DFT results

At the PBEsol level, VLuO₃ perovskite (P = 15 GPa) shows a density of states N(E) averaged over approximately EF ± 0.4 eV of 0.455 states/eV per atom, a degree of spin polarisation around EF of 93.99 % and a max. atomic spin moment ms of 1.753 μB. When VLuO3 (distorted perovskite, Pnma) at ambient pressure is measured, the ordered moment is 1.18 μB (for V, 4.2 K, neutron diffraction).
At the LDA+U level, CoSr₂N₂O₈ (C2/m) (P = 8 GPa) shows a max. atomic spin moment ms of 2.538 μB.